Simulation summary

1. Ga6La [P4/nbm], (101) surface, film thickness 4.7 Å: HSE (remark: doubtful) DOS near E_F (about ±0.2 eV) 0.464 states/eV per atom
2. Nb6VPd [I4/mmm], (100) surface, 6.9 Å film: r²SCAN DOS near E_F (about ±0.2 eV) 1.169 states/eV per atom
3. Co4HfGe6 [I-42m], (100) surface, film thickness 9.2 Å: r²SCAN DOS near E_F (about ±0.2 eV) 0.609 states/eV per atom
4. Pd3PtMg2 [Cmmm]: optPBE-vdW DOS near E_F (about ±0.2 eV) 0.450 states/eV per atom
5. Hf3PTe3 [P21/m], (010) surface, 5.7 Å film: r2SCAN+SOC DOS near E_F (about ±0.2 eV) 0.362 states/eV per atom
6. SnAg5Sc6, (001) thin film, thickness ≈ 7 Å, indexed as {110} in the underlying cubic cell, Cd substituted for the outermost Ag: GGA-PBEsol DOS near E_F (about ±0.2 eV) 1.242 states/eV per atom
7. Ba4TeI4 [C2/m]: GGA-PBEsol DOS near E_F (about ±0.2 eV) 0.420 states/eV per atom
8. CaCo2P2, (100) film, about 8 Å thick (on the ordered crystal's own axes), with Ba for the outermost Ca: HSE DOS near E_F (about ±0.2 eV) 0.428 states/eV per atom
9. Y3Ge2Si2 [C2/m]: HSEsol DOS near E_F (about ±0.2 eV) 0.367 states/eV per atom
10. Ta3W, (110) film, about 9 Å thick, with V for the outermost W: HSE DOS near E_F (about ±0.2 eV) 0.822 states/eV per atom
11. NiScP [Pnma], (001) surface, film thickness 10.5 Å: TASK DOS near E_F (about ±0.2 eV) 0.506 states/eV per atom
12. wolframite-type MoFeO4, (110) surface, film thickness 10.7 Å: SCAN+rVV10 (remark: doubtful) DOS near E_F (about ±0.2 eV) 0.421 states/eV per atom, spin polarization ratio near the Fermi energy -60.36 %, maximum local spin moment 3.899 μ_B
13. Ag2PtBa4 [C2/m], (110) surface, film thickness 4.5 Å: SG4 DOS near E_F (about ±0.2 eV) 0.835 states/eV per atom
14. L21 InCu2Gd, (110) surface, film thickness 7.0 Å: HSE DOS near E_F (about ±0.2 eV) 0.429 states/eV per atom, spin polarization ratio near the Fermi energy 9.67 %, maximum local spin moment 7.214 μ_B
15. CaTiIr2Ge [I-4m2], (100) surface, 4.0 Å film: r²SCAN DOS near E_F (about ±0.2 eV) 0.850 states/eV per atom
16. In2AuPd2 [P4/mbm], (100) surface, film thickness 11.1 Å: r²SCAN DOS near E_F (about ±0.2 eV) 0.345 states/eV per atom